First-principles data

HISS predicts that a bromine-on-oxygen substitution (Br_O) in m-HfO2 (O site surrounded by 3 Hf atoms averaging 2.08 Å away, m_tot(q = +2) = 1 μB, m_tot(q = +1) = 0 μB) (remark: it has rearranged away from the named sites; one charge is never the lowest (negative U); the host also self-traps holes; such barriers missed their lab check, and real ones can be far lower) has a classical thermal barrier for hole capture from the 1D configuration-coordinate model, starting charge state +1 of 0.01 eV and a Marcus barrier height for hole trapping at the defect with charge +1 of 0.02 eV.